Calculations on Si DB with N_2O backbonding near the Si2N2O/Si(001) interface (3.4 Å into the amorphous Si2N2O from interface 2, total charge 0, reaction: Si-H + H2O → Si-OH + H2) with r2SCAN (remark: one path at one site in one model; not checked against measurements) yield an IS energy vs. isolated neutral passivated site + H2O(g) of 0.31 eV, an energy of the transition state with respect to a lone neutral passivated site and a free H2O molecule of 2.09 eV and an energy of the final state with respect to the neutral passivated site alone and a free H2O molecule of -0.22 eV.